Simulation summary

formula & case & functional & remark & Franck-Condon photoionization energy for hole release from charge +2 [eV] \\
\hline
monoclinic hafnium oxide & lithium interstitial defect paired with titanium replacing hafnium, net spin 1 μB at charge +2 and 0 μB at charge +1 & HISS & the same atoms are lower as another defect; the host also self-traps holes; such values missed their lab check & 2.17 \\